DFT results

According to PET-OMat-S (machine-learned potential), hexagonal NaGeN (P6$_3$mc) has a formation enthalpy of -0.18 eV per atom.

According to PBE+D3, InGaS2 (R3m) has a formation enthalpy of -0.69 eV per atom.

According to LDA, orthorhombic Cs$_2$FeS$_2$ (Ibam) has a formation enthalpy of -0.94 eV per atom.

At the rVV10 level, orthorhombic SnPbSSe (Pmc2$_1$) shows a formation enthalpy of -0.57 eV per atom.

At the PBE level, pyrophanite (manganese titanate) (R$\bar{3}$) shows a formation enthalpy of -2.44 eV per atom. Experiment gives it a formation enthalpy of -1358.5 kJ/mol, or -2.8161 eV/atom (298 K).

At the PBE+D3(BJ) level, In4Se3S (P3m1) shows a formation enthalpy of -0.50 eV per atom.

At the PBEsol level, tetragonal Nd$_2$HgSiO$_6$ (P4/mmm) shows a formation enthalpy of -2.18 eV per atom.

At the MACE-MPA-0+D3(BJ) (machine-learned potential) level, orthorhombic Li$_3$NO$_4$ (Pnma) shows a formation enthalpy of -1.36 eV per atom.

According to PBEsol, rhombohedral LiNbP$_2$ (R$\bar{3}$m) has a formation enthalpy of -0.60 eV per atom.

According to PBEsol, Fe5Co2 (C2/m) has a formation enthalpy of 0.00 eV per atom.

According to PBE, AlGaPAs (Pm) (remark: doubtful: it includes the strain energy of another functional's geometry) has a formation enthalpy of -0.47 eV per atom.

At the r²SCAN level, monoclinic CoTi$_2$P$_2$Cl$_2$ (Cm) (remark: doubtful: it includes the strain energy of another functional's geometry) shows a formation enthalpy of -0.94 eV per atom.

According to PET-OMat-S (machine-learned potential), NbReTe4 (P-6m2) (remark: doubtful: it includes the strain energy of another functional's geometry) has a formation enthalpy of -0.14 eV per atom.

At the r²SCAN level, tetragonal vanadium(V) oxide (I4/mmm) shows a formation enthalpy of -2.28 eV per atom. Experiment gives V2O5 (Pmmn) a formation enthalpy of -370.6 kcal/mol (298.15 K).

According to PBE, trigonal FeNiO$_2$ (P3m1) has a formation enthalpy of -0.67 eV per atom.

According to PBE+U, monoclinic ScVBi$_2$O$_6$ (C2/c) has a formation enthalpy of -2.42 eV per atom.